low-density amorphous InGaZnO4 (5.53 g/cm³), O atom (bonded to 1 In, 1 Ga and 1 Zn at 1.86 to 2.08 Å), no defects, quench #6 by LAK on r2SCAN geometries (remark: such values missed their lab check; a learned potential made the glass) → C_Q(¹⁷O) 4.45 MHz